First-principles data

Task: estimate the r²SCAN result for MgHfBi intermetallic in P4/nmm, no. 129.
Answer: mean atomic volume 24.1 A^3/atom

Q: What does r²SCAN+rVV10 give for LaSeBr in Pca2<sub>1</sub>, no. 29?
A: The formation energy is -2.31 eV atom⁻¹.